Calculated properties

Crystal; Case; Theory; Remark; Ge···Se separation of the attacked centre and the leaving atom [angstrom]; Interatomic distance from the attacked Ge center to the N of the reacting molecule [angstrom]; d(N_molecule–H_transferred) [angstrom]; d(Se_leaving–H_transferred) [angstrom]
vitreous GeSe; reaction Ge-Se + NH3 → Ge-NH2 + H-Se of one molecule with one Ge-Se bond, at one 2.4 Å bond picked as typical, with the attacked Ge bonded to 2 Se and 2 Ge, and the leaving Se to 2 Ge at an angle of 94° to the bond, with the molecule beside it, before it reacts; r2SCAN+rVV10; "a learned potential made the glass; other bonds change too"; 2.42; 3.45; 1.02; 4.12